Simulation summary

1. V2PtO6 in P42/mnm, No. 136: r2SCAN average volume per atom 10.2 Å3/atom